DFT results

DFT-LDA predicts that Ca5Ti4O13 (Cmc21) (remark: the same calculation in r2SCAN+rVV10 missed its lab check; functionals disagree over twofold along one direction; the cell is polar, so this may be a frozen ferroelectric's response) has an ε(0) (at 0 K) of 99.4.